First-principles data

With PBEsol, we obtain for RuCs2F2IBr3 in Fmm2, No. 42 an atomic volume of 33.0 Å³/atom.

With r2SCAN, we obtain for TaNbWMo in Cmmm an atomic volume of 16.8 Å³/atom.